Computed values

| Formula | Space group | Theory | Remark | Energy of mixing from Cr3Rh and Cr3Pd in the Pm-3n structure [meV/atom] |
|---|---|---|---|---|
| cubic Cr$_{12}$PdRh$_{3}$ | Fm-3 | revTPSS | doubtful: it includes the strain energy of another functional's geometry | 1.392 |